LDA predicts that hexagonal ZnO (zinc monoxide) in No. 186 (-0.5% equibiaxial strain in (112̄0)) has a computed direct gap E_g,dir of 0.863 eV. In the lab, unstrained ZnO (wurtzite, P63mc) shows a band gap of 3.2 eV.